With CCSD(T)//PBE0-D3(BJ), we obtain for the gas-phase reaction ZnH(SMe) → Zn + MeSH (remark: not checked against measurements) a reaction enthalpy ΔHr at T = 298 K of 64.5 kJ mol⁻¹.

With PBE0-D3(BJ)//ωB97X-D3(BJ), we obtain for gaseous SiCl⁻ (triplet, anion of: chlorosilylidyne radical) (remark: the singlet is spin-contaminated, so the true gap is probably about twice this) a relative electronic energy of the singlet (triplet = 0) of 0.21 eV.

Calculations on wurtzite GaN with Ca on 8.33% of the cation sites and Ta on 4.17% of the cation sites (stress-free, one quasi-random Ga42Ca4Ta2N48 cell) with DFT-LDA (remark: not checked against measurements) yield a kt2 (electromechanical coupling) of 3.2 %.

Calculations on aqueous-phase In–O bond scission by OH⁻ in the indium silicate model cluster [In(OH)3-OSi(OH)3]⁻ (3 further explicit waters, etchant at 1 mol/L, hydrolysis) with LC-ωPBE-D3(BJ)/SMD//B3LYP-D4 (remark: this method missed its lab check; the change with temperature is unreliable; continuum solvation is poor at so high a charge; the metal has fewer neighbors than in many solids, so may react far more easily than its film; the metal may hold too few waters; ωB97M-V's barriers on metals are below measured ones; forms with a further bridge, which can be much lower, were left out) yield a log10 of the per-bond transition state theory rate in s⁻¹ at 80 °C in 1 M etchant of 6.4.

Calculations on the L1_2 Al3Sc(111)/O/L1_2 Al3Sc(111) junction with 8.1 O atoms/nm² (listed from the bottom up, close-packed rows parallel, the two leads aligned) with LAK + Landauer transport (remark: the same calculation in r2SCAN missed its lab check on sharp joins of pure metals; an idealized interface; a lower structure may exist) yield a resistance–area product (RA) of 2.28 fΩ m², a R̄ of 55.1 % and an area-normalized Landauer conductance of 0.2423 ×10¹⁵ S/m².

Calculations on the reaction Hhfac → hfac* + H* (by O-H scission, opening one of the surface's Si-O bonds; Hhfac = hexafluoroacetylacetone (enol)) on methylated a-SiO2 slab modeling SiOCH, bearing 2.8 Si-CH3 groups and 1.4 OH groups per nm² (1.45 nm² cell) with r2SCAN+rVV10 (remark: one patch of a glass that a learned potential made; the slab may have a lower form) yield a Bader charge of the reacting Si atom at the transition state of 3.35 e and a Bader charge of the reacting H atom at the transition state of 0.68 e.

With binary-encounter-Bethe (BEB) theory on Hartree-Fock orbitals with an ωB97M-V threshold, we obtain for gaseous [Cu(iPr-amd)]2 (name: (N,N'-diisopropylacetamidinato)copper dimer) (remark: not checked against measurements; its ionization threshold is unsure; Hartree-Fock's electronic state may differ from DFT's) a total ionization cross section at an incident electron energy of 50 eV of 47.6 Å², a total ionization cross section at an incident electron energy of 70 eV of 52.1 Å², a total ionization cross section at an incident electron energy of 100 eV of 52.3 Å², a total ionization cross section at an incident electron energy of 200 eV of 43.8 Å², a total ionization cross section at an incident electron energy of 500 eV of 27.2 Å² and a total ionization cross section at an incident electron energy of 1000 eV of 16.9 Å².

With HSE06 hybrid DFT, we obtain for Pd3Tl2Se2 [R-3m] (r2SCAN structure) a ρ₀λ product along a (constant mean free path approximation) of 23.4 ×10⁻¹⁶ Ω m², a c-axis ρ₀λ figure of merit in the constant-mean-free-path approximation of 27.2 ×10⁻¹⁶ Ω m² and a resistivity times electron mean free path (same λ for all states, from the directional mean of the conductivity) of 24.5 ×10⁻¹⁶ Ω m².

With rev-vdW-DF2, we obtain for the formation of TiN* and I* from adsorbed TiNI on (100)-oriented TiN with N/Ti surface termination (remark: this method missed its lab check; no saddle was found on the path) a maximum energy along the proposed reaction path, relative to the adsorbed reactant of 1.03 eV.

Calculations on one H2O molecule in amorphous Ga2O3 with r2SCAN+rVV10 (remark: not checked against measurements; a learned potential made the glass; for the intact gas, which may also react with the glass; may be too low, as a cell with no path isn't counted; in some cells the gas reacts beyond the saddle, or one of the path's saddles is unconfirmed, so the barrier may be too low, or a lower site may be missing) yield a barrier to diffusion (highest point of the easiest path through the glass, relative to the lowest site, median from one cell) of 2.61 eV and a barrier to diffusion with zero-point energy (highest point of the easiest path through the glass, relative to the lowest site, median from one cell) of 2.62 eV.

Calculations on an In atom (bonded to 5 O at 2.07 to 2.25 Å) in amorphous indium zinc oxide with an atomic In:Zn ratio of 1:1 (defect-free, quenched sample 4) with r2SCAN with semicore states (remark: such values missed their lab check, which had only other elements; a learned potential made the glass) yield an indium-115 quadrupolar coupling C_Q of 199 MHz.

With HSE06 hybrid DFT, we obtain for rhombohedral In3Te4 [No. 166] (r2SCAN structure) (remark: without dispersion, so weakly bound layers or chains may lie too far apart) a ⟨vF⟩ of 9.14 ×10⁵ m/s.

With HSE06 on r2SCAN geometries, we obtain for an O vacancy holding one H (charge 0; as H on metal; the missing O was bonded to 1 In and 2 Ga; nearest metals In at 1.6 Å, Ga at 2.0 Å, Ga at 2.7 Å, Ga at 3.5 Å and In at 3.7 Å) in amorphous indium gallium oxide with an atomic In:Ga ratio of 1:1 (remark: not checked against measurements; a learned potential made the glass; this form is never the stable one in HSE06) a second-moment width √M2 of the full In, Ga and H ESR hyperfine envelope of 518.1 mT, a square root of the second central moment of the full EPR spectrum due to In, Ga and H hyperfine interactions without the nucleus contributing most of 9.3 mT and a spin participation ratio (as a fraction of a cell of about 180 atoms) of 0.025.

Calculations on aqueous-phase [Ga(C7H3NO4)(H2O)3]+ (octahedral, singlet, ligand bound by 2 carboxyl O and 1 ring N; ligand, in any protonation state: dipicolinate) with B3LYP-D4/C-PCM with no outer waters yield a harmonic wavenumber of the highest-frequency mode of 3793 cm⁻¹.

With binary-encounter-Bethe (BEB) theory on Hartree-Fock orbitals with an ωB97M-V threshold, we obtain for gaseous MoH2F (name: fluorodihydridomolybdenum) (remark: not checked against measurements; Hartree-Fock's electronic state may differ from DFT's) a total ionization cross section at an incident electron energy of 10 eV of 0.0702 Å², a total ionization cross section at an incident electron energy of 12 eV of 0.238 Å², a total ionization cross section at an incident electron energy of 15 eV of 1.04 Å², a total ionization cross section at an incident electron energy of 20 eV of 2.48 Å², a total ionization cross section at an incident electron energy of 30 eV of 4.50 Å² and a total ionization cross section at an incident electron energy of 50 eV of 6.04 Å².

With rev-vdW-DF2, we obtain for a bilayer of WSSe (S-W-Se from the bottom) on MoSe2 midway between AbA BcB and AbA CaC stacking (sites lettered from the bottom, anions in capitals, strained to a common lattice) (remark: not checked against measurements) an electrostatic potential of the top vacuum region relative to the bottom one of 660.3 mV.

With a collision-limit estimate on ωB97M-V//PBE0-D3(BJ) with Lindemann falloff, we obtain for the gas-phase reaction CH2ICHO → CH2CHO + I (remark: not checked against measurements) an upper bound on the rate constant as log10(k/s⁻¹), 300 °C, 100 Pa N2 of -2.9.

With HSE06 on r2SCAN+rVV10 geometries, we obtain for N-doped Pca2₁ HfO2 with N substituting on 6.25% of the anion sublattice and compensating O vacancies on 3.12% of O sites (stress-free, Hf32O58N4 cell, uniform polarization reversal with the polar and spacer layers swapping roles) a computed bandgap (at the transition state) of 4.59 eV.

With ωB97X-D3(BJ), we obtain for gaseous WF3Cl⁺ (doublet, cation of: chlorotrifluorotungsten) a center-to-ligand W-F separation of 1.795 Å, a distance between W and Cl of 2.167 Å, a smallest chlorine–tungsten–fluorine angle of 103 °, a largest Cl–W–F bond angle of 119 °, a smallest F–W–F bond angle of 102 ° and a maximum F-W-F angle of 129 °.

Calculations on the band of the C-H stretch of CH3 bonded to Ru and Si (the highest in wavenumber of 3 such; 2 modes per cell) at the reacting site before the step Cl* + SiMe3* → SiMe3Cl (earlier: SiMe3Cl dissociates at its bond to Cl) on clean Ru(0001) (1.0 nm² cell) with r2SCAN+rVV10 (remark: not checked against measurements) yield an infrared intensity I⊥ (per cell, field perpendicular to the surface plane) of 3.5 km/mol.

With PBE0-D3(BJ)//ωB97X-D3(BJ), we obtain for dissociative ionization of gaseous NbO(OH)2 into Nb(OH)2 + O⁺ + 2 e⁻ by electron impact (remark: not checked against measurements) a minimum energy thermochemically required for the reaction at 0 K of 20.90 eV.

With HSE06 hybrid DFT, we obtain for an aluminum-for-zinc substitution complexed with a lithium-for-zinc substitution in monoclinic InGaZnO4 (indium gallium zinc oxide) [No. 10] (with its cations ordered, in its lowest form at each charge) (remark: the supercell may bias an open shell's anisotropy; not checked against measurements) a lowest principal elastic dipole moment at charge +1 and EF = Ev (positive sign: defect expands the lattice) of -9.4 eV, an intermediate principal double-force moment of the defect (elastic dipole, positive = expansive), charge +1, Fermi level at the top of the valence band of -7.1 eV and a P1 in the +1 charge state for EF = Ev (elastic dipole principal values ordered P1 ≥ P2 ≥ P3, positive for dilatation of the crystal) of -0.2 eV.

Calculations on gaseous ReO(NMe2) (name: (dimethylamido)oxorhenium) with r2SCAN-D4//ωB97X-D3(BJ) (remark: the singlet is spin-contaminated, so the true gap is probably about twice this) yield a relative electronic energy of the singlet (triplet = 0) of 0.13 eV.

With PBEsol on r2SCAN+rVV10 geometries, we obtain for a vacancy of O at the 180° domain wall on (010) in polar orthorhombic (Pca21) Hf0.5Zr0.5O2 (with the tetragonal pattern kept and the polar layers in register, cations ordered in planes that alternate along c, charge +2, defect at (0.25, 0.75, 0.25) of the non-polar parent's cell, 3-fold O site, one defect per 53 Å² of wall) (remark: not checked against measurements; the wall slides freely from some places; the wall is held partway through a step, so it depends on the defects' spacing; uncorrected for its images' field, which can attract the wall) a defect-to-DW binding energy (positive means attraction) of 0.523 eV.

With r2SCAN+rVV10//rev-vdW-DF2, we obtain for the reaction Al(CH3CH(CH2)CH3)2I* → Al(CH3CH(CH2)CH3)I* + CH3CH(CH2)CH3* on Al-terminated θ-CuAl2(001) (remark: the same calculation in rev-vdW-DF2 missed its lab check; an earlier saddle may be higher; no saddle was found on the path) a maximum energy along the proposed reaction path, relative to the adsorbed reactant of 0.42 eV and an E_max(proposed path) − E(gas-phase reactant) of -1.30 eV.

With r2SCAN meta-GGA, we obtain for a boron-for-aluminum substitution complexed with a hydrogen interstitial in wurtzite aluminium nitride (charge -1, Cs symmetry, local vibrational mode: the 3rd highest of 5, a bend or wag of H across its bond to B) a kinetic energy distribution (KED) fraction for the H atom in the defect of 0.95, a fractional contribution to the kinetic energy of the mode from one nitrogen atom located 1.64 Å from the defect boron of 0.02 and an angle between the c axis and the displacement of the defect H atom of 20 °.

With r2SCAN meta-GGA, we obtain for wz-AlN with a cation-site Cr concentration of 4.17% (stress-free, one quasi-random Al46Cr2N48 cell, lowest unconstrained path found for polarization reversal in 48 formula units) (remark: not checked against measurements) a polarization switching barrier of 91.6 meV per formula unit.

With scalar-relativistic ωB97M-V, we obtain for a pair of neutral Rb and Zr atoms in vacuum (lowest electronic state found, head-on collision, by centre-of-mass energy) (remark: not checked against measurements) a distance of closest approach at 1000 eV of 0.639 Å and a distance of closest approach at 3000 eV of 0.4587 Å.

With LAK + Boltzmann transport with a constant relaxation time, we obtain for orthorhombic Y3Tl5 [No. 63] (r2SCAN structure, axes b < a < c) (remark: the same calculation in r2SCAN missed its lab check on Hall coefficients for a constant mean free path; a component's sign depends on the scattering that is assumed) an ordinary low-field Hall coefficient RH for B ∥ a at 295 K (negative for electrons) of -0.614 ×10⁻¹⁰ m³/C, an ordinary RH at 295 K (H ∥ b, low-field limit, negative if electron-like) of -8.47 ×10⁻¹⁰ m³/C, a low-field ordinary RH (295 K, H ∥ c) of -7.40 ×10⁻¹⁰ m³/C and an ordinary ⟨RH⟩ (295 K, B → 0, orientation average) of -5.49 ×10⁻¹⁰ m³/C.

Calculations on the homogeneous gas-phase protolytic reaction between MoF6 and H2O2 producing Mo(OOH)F5 and HF with ωB97M-V//ωB97X-D3(BJ) yield a κ_Eck at 100 °C for the highest-lying TS of 1.1, a κ_Eck at 200 °C for the highest-lying TS of 1.1, a κ_Eck at 300 °C for the highest-lying TS of 1 and a κ_Eck at 400 °C for the highest-lying TS of 1.

With HSE06 hybrid DFT, we obtain for a technetium-for-zirconium substitution in monoclinic zirconium(IV) oxide [No. 14] (in its lowest form at each charge) (remark: the supercell may bias an open shell's anisotropy; not checked against measurements) a rate of change of formation energy with (001) in-plane biaxial tensile strain at charge 0 of 90 meV/% and a formation energy change per unit tensile strain under [100] uniaxial stress, defect charge 0 of 6 meV/%.

With DFT-LDA, we obtain for a (001) superlattice of anatase TiO2 and GeO2 (3 and 1 cation planes in turn, stress-free, space group P-4m2, the ideal anatase cell's axes a ≤ b) (remark: the same calculation in PBEsol on the r2SCAN+rVV10 structure missed its lab check) an ε∞ along a of 6.08, an ε^∞_bb of 6.08 and a high-frequency relative permittivity parallel to the c axis of 5.77.